amorphous InGaZnO4, O atom (bonded to 1 In, 1 Ga and 1 Zn; 1.74 Å from the defect) at interstitial H (charge +1; as a hydroxyl; nearest metals Ga at 2.4 Å, Zn at 2.5 Å, In at 2.7 Å, Ga at 2.8 Å and In at 3.1 Å) by r2SCAN (remark: such values missed their lab check; a learned potential made the glass) => ¹⁷O NMR quadrupolar coupling parameter C_Q 4.35 MHz, quadrupolar asymmetry 0.38
methylated amorphous SiO2 (a model of SiOCH), with 2.8 Si-CH3 and 1.4 OH per nm², reaction Ru(chd)(CO)3 → Ru(chd)(CO)2* + CO (Ru(chd)(CO)3 = tricarbonyl(1,3-cyclohexadiene)ruthenium) at a full inhibitor layer of (dimethylamino)trimethylsilane (bound by SiMe3(NMe2) + H* → SiC3H9* + C2H7N; 0.7 per nm²), 1.45 nm² cell, gas at 10 Pa by transition-state theory on r²SCAN+rVV10 (remark: not checked against measurements; a product has no bond to the surface, and might desorb; one patch of a glass that a learned potential made; the slab may have a lower form; with estimated vibrations) => log10 of the net rate per site in s⁻¹ at 150 °C, ignoring competing reactions -15.2, log10 of the net rate per site in s⁻¹ at 250 °C, ignoring competing reactions -12.5, log10 of the net rate per site in s⁻¹ at 350 °C, ignoring competing reactions -10.7
elementary step *BF → *B + *F on Mo(321) by rev-vdW-DF2 (remark: not checked against measurements) => energy of reaction with all species adsorbed separately -0.46 eV
gas-phase dissociation pyridine⁺ → C5H4N⁺ (SMILES [c]1ccncc1) + H by ωB97M-V//ωB97X-D3(BJ) (remark: not checked against measurements) => dissociation energy at 0 K 4.08 eV
PtO(acac) adsorbed on the Pt(111) surface, acac: acetylacetonate by r²SCAN+rVV10//rev-vdW-DF2 (remark: the same calculation in rev-vdW-DF2 missed its lab check) => formation energy referenced to solid Pt and gas-phase CH4, H2O and H2 6.95 eV
interfacial In in the coincidence cell of Cu(111) on Ta-terminated trigonal Ta2N(0001), one solute atom per 0.72 nm², matched at 13:9 surface cells, rotated by 13.9°, Ta2N strained by -1.2% and -1.2% by PBEsol (remark: the same calculation in r2SCAN missed its lab check; an idealized interface, with no sites tried inside the Ta2N; the conductor would break within itself first) => Rice-Wang change in work of separation per solute atom, solute on the Ta2N fracture surface (negative if embrittling) -0.77 eV
dissociation of CH2CH* into CH2C* and H* on Si-terminated hexagonal MoSi2(10-11) by optB88-vdW//rev-vdW-DF2 (remark: not checked against measurements) => energy of reaction with all species adsorbed separately -0.02 eV
OH-terminated amorphous Al2O3 (7.2 OH nm⁻²), reaction O-H* + MoCl5 → O-MoCl4* + HCl at a full inhibitor layer of butyltrihydroxysilane (bound by Si(nBu)(OH)3 + OH* → SiC4H11O3* + H2O; 3.6 per nm²), less one molecule per cell,, 1.11 nm² cell by optB88-vdW//r²SCAN+rVV10 (remark: not checked against measurements; an unconfirmed saddle; one patch of a glass that a learned potential made; the reference layer relaxed to a lower form; the slab has a lower form) => E_TS relative to the separated reactants -1.12 eV, E_a from the adsorbed state 0.28 eV, change in transition-state energy on inhibition, inhibited minus uninhibited, most favourable site on each surface 0.10 eV
dissociation of adsorbed CH3NH into adsorbed CH2NH and H on Ru(10-11) by rev-vdW-DF2 (remark: this method missed its lab check) => activation energy from the adsorbed reactant 0.53 eV
hydroxylated monoclinic HfO2(-111), with 2.3 terminal OH and 2.3 bridging OH per nm², Ga atom (bonded to 3 C, and to O of the surface) of intact adsorbed GaMe3, coverage 0.76 per nm² by PBEsol ΔSCF on r²SCAN+rVV10 geometries (remark: not checked against measurements) => Ga 2p3/2 core-level shift (CLS) from gallium coordinated to 3 C in an isolated GaMe3 molecule -1.93 eV
Si-I, In-Al pair (InSi–AlSi), charge -1, spin 1/2, about C3v symmetry, nucleus: In with 3 Si at 2.52 Å and 1 Al at 2.71 Å, part of the defect, 2.71 Å from the atom with the most spin by r²SCAN on HSE06 geometries => local spin population from Voronoi analysis 0.239 electrons
gaseous [SrI2]2 by PBE0-D3(BJ) => permanent dipole moment 12.55 D, E_HOMO -6.45 eV, calculated ΔE_HOMO-LUMO 4.14 eV, E_ZPE 6.6 kJ mol⁻¹, absolute entropy at 298 K (standard state) 498 J/(mol K), harmonic ν̃ of the most intense IR band 152 cm⁻¹